Simulation summary

formula	system	theory	remark	result
clean (111) surface of Rh	reaction SiH2Cl2 → SiH2Cl* + Cl* (dissociative adsorption), 0.99 nm² surface cell	r2SCAN+rVV10	not checked against measurements; r2SCAN+rVV10's magnetism here may be an artefact	adsorption energy of the reactant before it reacts (negative values mean binding) -0.67 eV
AlN(10-10), with one OH on each top Al and one H on each top N	reaction O-H* + SiMe3(NMe2) → O-SiMe3* + HNMe2 (first ligand exchange), 0.93 nm² cell	rev-vdW-DF2//r2SCAN+rVV10	not checked against measurements	adsorption energy of the reactant before it reacts (negative values mean binding) -0.66 eV; energy of reaction between isolated reactants and isolated products -0.83 eV; pre-desorption reaction energy, from separated reactants to adsorbed products -1.06 eV; desorption energy of the gaseous product 0.23 eV
H-terminated Si(100)-(2×1), one H per dimer atom	etch step (*Si)2(*SiH)SiF + HF(g) → (*Si)(*SiH)SiF2 + *SiH (HF breaking the Si-Si back bond), 1.18 nm² surface cell	rev-vdW-DF2//r2SCAN+rVV10	not checked against measurements	ΔE_ads before reaction (negative if bound) -0.34 eV; ΔE from the separated reactants to the product -0.74 eV
clean silicon (001) 2×1 surface with one carbon atom in the nearest like top-layer site not bonded to the site	reaction PH3(g) → PH2* + H* (dissociative adsorption) at the two atoms of one dimer (bare Si and bare Si), 2.36 nm² surface cell	HSE06-D3(BJ)//r2SCAN+rVV10	not checked against measurements	adsorption energy of the reactant before it reacts (negative values mean binding) -1.37 eV; ΔE_rxn from the separated reactants to the product -2.44 eV
hydroxylated α-cristobalite SiO₂(101) with 4.9 single silanols per nm²	reaction O-Ru(C5H5)* + HCOOH → O-Ru(O2CH)* + CpH (co-reactant's ligand exchange; following O-H* + RuCp2 → O-Ru(C5H5)* + CpH; the grafted Ru is bonded to one O and one OH of the surface), 1.63 nm² surface cell	RPBE//r2SCAN+rVV10	not checked against measurements	adsorption energy of the reactant before it reacts (negative values mean binding) -0.44 eV
H/Ge(111)	reaction PH3(g) + H* → PH2* + H2(g) (exchange with a surface group; the two bonds swap partners) at a surface Ge atom, 1.25 nm² surface cell	rev-vdW-DF2//r2SCAN+rVV10	not checked against measurements	adsorption energy of the reactant before it reacts (negative values mean binding) -0.13 eV; energy of reaction between isolated reactants and isolated products -0.38 eV; pre-desorption reaction energy, from separated reactants to adsorbed products -0.42 eV; desorption energy of the gaseous product 0.04 eV
bare (-111) surface of monoclinic HfO₂	etch step *Hf + *OH + HBr(g) → *Hf-Br + H2O(g) (HBr turning OH into H2O; once the site has reacted with 1 HBr), 1.31 nm² surface cell	r2SCAN+rVV10	not checked against measurements	ΔE_ads before reaction (negative if bound) -0.51 eV; energy of the adsorbed product state with respect to the separated reactants -0.92 eV
adsorbate-free GaAs(110)	reaction PH3(g) → PH2* + H* (dissociative adsorption; PH2 goes to the Ga atom and H to the As atom) at two top atoms that surface each other across a trough (bare Ga and bare As), 1.35 nm² surface cell	HSE06-D3(BJ)//r2SCAN+rVV10	not checked against measurements	adsorption energy of the reactant before it reacts (negative values mean binding) -0.96 eV; ΔE_rxn from the separated reactants to the product -0.42 eV